DFT results

Formula  Space group  System  Method  Remark  Result
orthorhombic SnGe5  #25  neutral germanium-on-tin antisite (Ge_Sn), supercell size: 24 atoms  vdW-DF3-opt1  -  mean density of states in a window of roughly ±0.4 eV centred on E_F 0.073 states/eV per atom
trigonal K2PbSnAs2  #156  neutral tin-on-arsenic antisite (Sn_As) (next to 3 Sn), supercell size: 24 atoms  r²SCAN+rVV10  -  calculated widest gap in the density of states around E_F 0.553 eV; calculated energy separation between the highest filled and lowest empty states 0.000 eV
InGeS3  -  neutral Ge-on-S antisite (site 3 of 3) in a sheet, 30-atom cell  hybrid DFT (HSE06)  -  calculated widest gap in the density of states around E_F 1.248 eV; calculated energy separation between the highest filled and lowest empty states 1.248 eV
Ti2TaMoAl8  Pmm2  Fe substituting for Al (site 3 of 8), 1 in 16  BEEF-vdW  -  mean density of states in a window of roughly ±0.4 eV centred on E_F 0.534 states/eV per atom; spin polarisation near the Fermi level -1.05 %; net μ_spin per cell 1.289 μB; largest local spin magnetic moment μ_spin 1.558 μB
NaBeP  P63/mmc  (11-20) surface, 7.3 Å film  DFT (PBEsol)  -  γ_surf 1.0 J/m2
ScInS3  -  free-standing 2D crystal  OFR2  -  ionization energy 6.4 eV
monoclinic Ge2Sb2SeTe4  #8  (010) face, film 5.9 angstroms in thickness  hybrid DFT (HSE06)  doubtful: it includes the strain energy of another functional's geometry  γ_surf 0.0 J/m2
trigonal La3NiIn5  #157  tin replacing indium (Sn_In) (9-fold site), 1 of 15 replaced  hybrid DFT (HSE06)  -  substitution energy -0.4 eV
orthorhombic V3Mo  #63  (010) face, film 8.4 angstroms in thickness  hybrid DFT (HSE06)  -  calculated band-gap energy 0.0 eV
Rb2MgClBr3  Immm  -  DFT (r2SCAN)  -  calculated band-gap energy 4.8 eV
hexagonal Zr6PdSe2  #189  (10-10) face, film 19.3 angstroms in thickness  DFT (PBEsol)  -  γ_surf 1.4 J/m2
trigonal PtSbSe  #156  (11-20) face, film 7.8 angstroms in thickness  hybrid DFT (HSE06)  doubtful: it includes the strain energy of another functional's geometry  γ_surf 0.7 J/m2
tetragonal Cs2ZnSnTe4  #121  (100) face, film 18.0 angstroms in thickness  r²SCAN+SOC  doubtful: it includes the strain energy of another functional's geometry  γ_surf 0.2 J/m2
hexagonal Sr2RuGa3  #194  (10-10) face, film 14.9 angstroms in thickness  DFT (r2SCAN)  -  WF 2.2 eV
trigonal RbFeS2O8  #147  neutral missing sulfur atom (v_S), supercell size: 36 atoms  PBEsol+DMFT  not the ground state  long-time d-shell moment in the paramagnet (maximum over sites) 4.733 μB; largest unscreened (instantaneous) d-shell local moment 4.758 μB
trigonal Hf2ZrS3Se3  #157  free-standing 2D crystal, 2-layer slab  HSE06+D3  -  cleaving energy 0.3 J/m2